Computed values

GeNi4Zn3 in I4/mmm; DFT (r2SCAN); calculated band gap: 0.0 eV
BaMgPdSn2 in I-4m2; DFT (r2SCAN); interband ε2 (3 eV): 7.2; interband ε2 (5 eV): 6.5
Ge2Pt3Si2 in C2/m; DFT (r2SCAN); states at Fermi level with spin-orbit coupling: 0.25 per eV per atom
Co2PSi3 in P-4m2; DFT (r2SCAN); colour CIELAB (L*): 65; colour CIELAB (a*): -1; colour CIELAB (b*): -4; colour CIELAB (C*): 4
Fe2Ge3Mn3O12 garnet; r²SCAN+U; elastic constant (C11): 229 GPa; elastic constant (C12): 103 GPa; elastic constant (C44): 55.3 GPa
La2OS2 in Pnma; DFT (r2SCAN); mean Bader basin volume (La): 20.5 Å³; mean Bader basin volume (O): 13.3 Å³; mean Bader basin volume (S): 31.2 Å³
Be2F8Rb3 in R-3m; DFT (r2SCAN); field gradient Vzz (Be): 0.05 ×10²¹ V/m²; field gradient's asymmetry (Be): 0.00; quadrupole coupling size (Be): 0.065 MHz; highest NQR line (Be): 0.032 MHz
Ba5Ga6H2 in P-3c1; DFT (r2SCAN); electron density of states mass: 3.1 m_e; effective density of conduction states at 300 K: 1.4e+20 per cm³; distance to the next conduction band: 0.16 eV; hole mass: 0.71 m_e; hole density of states mass: 0.69 m_e; effective density of valence states at 300 K: 1.4e+19 per cm³
Sc7Sn3N2 in I4/mmm; DFT (r2SCAN); interband ε2 (3 eV): 11; interband ε2 (5 eV): 8.8
CeCo3Pu4 in P4/mbm; DFT (r2SCAN); absorption of a small sphere in water (400 to 700 nm): 10 μm²/μm³; absorption of a small sphere in water (700 to 1350 nm): 3.2 μm²/μm³
Ag2Ge2ScY in P3m1; DFT (r2SCAN); colour CIELAB (L*): 79; colour CIELAB (a*): 0.00; colour CIELAB (b*): 5; colour CIELAB (C*): 5
NaRb3Se6U2 in C2/m; r²SCAN+rVV10; electrons per atom (filled shells, Rb 4p): 6.0; band centre from the Fermi level (filled shells, Rb 4p): -11.67 eV; electrons per atom (filled shells, U 6d): 2.4; electrons per atom (filled shells, U 5f): 2.9; band centre from the Fermi level (filled shells, U 5f): -1.02 eV; electrons per atom (filled shells, Se 4p): 4.7
Rb3S8Sm3U in R-3m; r²SCAN+rVV10; electrons per atom (filled shells, S 3p): 4.8; band centre from the valence band top (filled shells, S 3p): -2.61 eV
Se4Ta4Te4Zn in F-43m; hybrid DFT (HSE06); calculated least direct gap: 1.04 eV; calculated band gap with spin-orbit coupling: 0.52 eV; calculated least direct gap with spin-orbit coupling: 0.92 eV
CoRb3Rh2S6 in C2/m; DFT (r2SCAN); energy of formation: -0.8 eV/atom
BaYCuTeSe2 in Cmcm; r²SCAN+rVV10 shifted to the HSE06 gap; refractive index at long wavelengths: 2.61; electronic permittivity: 6.82; refractive index at 589 nm: 2.87; birefringence at long wavelengths: 0.103; birefringence at 589 nm: 0.126; onset of direct absorption at 1 per μm: 2.29 eV